MACE-MPA-0 (machine-learned potential) gives RhCuAl₂ (space group P2/m) a formation energy from the elements of -0.47 eV/atom.
PBE gives HfNbC₂ (space group P6̄m2) a formation energy from the elements of -0.60 eV/atom.